Calculations on MgMnRu2 [P4/mmm] with r2SCAN yield an electric field gradient (EFG) V_zz at magnesium nuclei of 0.17 ×10²¹ V/m², an EFG asymmetry parameter η at the Mg site of 0.00, a Mg quadrupolar coupling magnitude of 0.828 MHz, a position of the highest-frequency peak in the magnesium NQR spectrum of 0.248 MHz, an electric field gradient (EFG) V_zz at manganese nuclei of -0.43 ×10²¹ V/m² and an EFG asymmetry parameter η at the Mn site of 0.00. With r2SCAN, we obtain for L11 PtAg [R-3m] an electric field gradient (EFG) V_zz at silver nuclei of -5.56 ×10²¹ V/m² and an EFG asymmetry parameter η at the Ag site of 0.00. Calculations on GaPtNiSc [P-6m2] with r2SCAN yield an electric field gradient (EFG) V_zz at nickel nuclei of -4.94 ×10²¹ V/m², an EFG asymmetry parameter η at the Ni site of 0.00, a Ni quadrupolar coupling magnitude of 19.3 MHz, a position of the highest-frequency peak in the nickel NQR spectrum of 9.67 MHz, an electric field gradient (EFG) V_zz at gallium nuclei of 9.75 ×10²¹ V/m² and an EFG asymmetry parameter η at the Ga site of 0.00. With r²SCAN+U, we obtain for Rb3FeP2O8 [C2/m] an electric field gradient (EFG) V_zz at iron nuclei of 2.69 ×10²¹ V/m², an EFG asymmetry parameter η at the Fe site of 0.59, an electric field gradient (EFG) V_zz at phosphorus nuclei of -1.99 ×10²¹ V/m² and an EFG asymmetry parameter η at the P site of 0.03. Calculations on FeMnNbTi [P4mm] with r2SCAN yield an electric field gradient (EFG) V_zz at iron nuclei of -1.00 ×10²¹ V/m² and an EFG asymmetry parameter η at the Fe site of 0.00. Calculations on Al3In5Sr2 [P-4m2] with r2SCAN yield an electric field gradient (EFG) V_zz at strontium nuclei of 1.57 ×10²¹ V/m², an EFG asymmetry parameter η at the Sr site of 0.17, a Sr quadrupolar coupling magnitude of 11.6 MHz and a position of the highest-frequency peak in the strontium NQR spectrum of 1.92 MHz. With r2SCAN, we obtain for HfRhIrGa [I-4m2] an electric field gradient (EFG) V_zz at gallium nuclei of 0.70 ×10²¹ V/m², an EFG asymmetry parameter η at the Ga site of 0.00, a Ga quadrupolar coupling magnitude of 2.91 MHz and a position of the highest-frequency peak in the gallium NQR spectrum of 1.45 MHz. With r2SCAN, we obtain for Cu2BiGdO2S2 [P4mm] an electric field gradient (EFG) V_zz at gadolinium nuclei of 7.08 ×10²¹ V/m², an EFG asymmetry parameter η at the Gd site of 0.00, a Gd quadrupolar coupling magnitude of 218 MHz, a position of the highest-frequency peak in the gadolinium NQR spectrum of 109 MHz, an electric field gradient (EFG) V_zz at bismuth nuclei of -17.1 ×10²¹ V/m² and an EFG asymmetry parameter η at the Bi site of 0.00. With r2SCAN, we obtain for SrZrP2 [R3m] an electric field gradient (EFG) V_zz at strontium nuclei of -7.04 ×10²¹ V/m², an EFG asymmetry parameter η at the Sr site of 0.00, a Sr quadrupolar coupling magnitude of 51.9 MHz, a position of the highest-frequency peak in the strontium NQR spectrum of 8.65 MHz, an electric field gradient (EFG) V_zz at zirconium nuclei of -2.47 ×10²¹ V/m² and an EFG asymmetry parameter η at the Zr site of 0.00. With r2SCAN, we obtain for Sn4AuPd2 [C2/m] an electric field gradient (EFG) V_zz at palladium nuclei of -3.69 ×10²¹ V/m², an EFG asymmetry parameter η at the Pd site of 0.35, a Pd quadrupolar coupling magnitude of 58.8 MHz and a position of the highest-frequency peak in the palladium NQR spectrum of 17.2 MHz. Calculations on Sr3CaCu2O6 [Cm] with r²SCAN+U yield an electric field gradient (EFG) V_zz at calcium nuclei of 0.20 ×10²¹ V/m², an EFG asymmetry parameter η at the Ca site of 0.70, a Ca quadrupolar coupling magnitude of 0.197 MHz and a position of the highest-frequency peak in the calcium NQR spectrum of 0.040 MHz. Calculations on Zn3PtPd2Mg3 [P-62m] with r2SCAN yield an electric field gradient (EFG) V_zz at magnesium nuclei of -1.47 ×10²¹ V/m², an EFG asymmetry parameter η at the Mg site of 0.56, a Mg quadrupolar coupling magnitude of 7.07 MHz, a position of the highest-frequency peak in the magnesium NQR spectrum of 2.01 MHz, an electric field gradient (EFG) V_zz at palladium nuclei of -5.05 ×10²¹ V/m² and an EFG asymmetry parameter η at the Pd site of 0.00.